Computed values

a vacant O site near the interface of SiO2 on the (110) surface of Si0.75Ge0.25 strained to Si (5.1 Å from interface 1 in a-SiO2, coordinated by 2 Si) was studied in TASK (remark: one site in one model; shallow levels aren't counted), where its stable charge state q for EF anywhere in the Si0.75Ge0.25 band gap equals 0.00 e.